{"formula": "alpha-Al2O3", "sg": "R-3c", "case": "interstitial Pd", "xc": "DD-RSH-CAM", "remark": "a further charge may be stable; a lower state may be missing; the guest may have taken a host atom's site; this method missed its lab check", "highest stable charge [e]": 4}
{"formula": "polar orthorhombic (Pca21) ZrO2 with Ce on 6.25% of the cation sites, with the dopants filling adjacent cation planes in turn, normal to the polar phase's c axis", "case": "stress-free, Zr30Ce2O64 cell, uniform polarization reversal with oxygen crossing the cation planes, through Pbcm", "xc": "LDA", "remark": "the same calculation in r2SCAN+rVV10 missed its lab check; real films switch at far lower fields", "intrinsic coercive field from the path's steepest slope (forward) [MV/cm]": 13.6, "intrinsic coercive field from the path's steepest slope (backward) [MV/cm]": 13.6}